DFT results

crystal & system & theory & remark & distance from the Co solute to the nearest Ir atom [angstrom] & Bader charge on the Co solute atom [e] & on-site moment of the Co solute by Hirshfeld population analysis [μB] & Voronoi atomic volume of segregated Co [Å3] \\
\hline
cobalt at the coincidence-lattice interface of iridium (111) with the titanium-terminated (111) face of TiN & solute at its lowest-energy site, one per 1.02 nm², with TiN strained 0.8% and 0.8% to fit a 16:13 surface-cell match at 13.9° rotation & r2SCAN & an idealized interface, with no sites tried inside the TiN & 2.63 & 0.57 & 1.87 & 13.7 \\